Task: estimate the HSE06 result for BiO$_{22}$Sr$_{4}$V$_{6}$Zr (space group P1).
Answer: calculated E$_{g}$ (direct) 2.00 eV

Task: estimate the r2SCAN result for a (1 3 1)-oriented Ni$_{5}$O$_{6}$ surface (space group C2/m) (remark: on (131), next to Ni and O).
Answer: r2SCAN H$_{2}$(g) dissociative chemisorption barrier 0.239 eV, H$_{2}$ dissociation barrier relative to the adsorbed molecule at the r2SCAN level 0.43 eV, E$_{TS}$(H$_{2}$ dissociation, r²SCAN) 0.24 eV and dissociative chemisorption energy of H$_{2}$ with fragments on neighbouring sites at the r²SCAN level -0.80 eV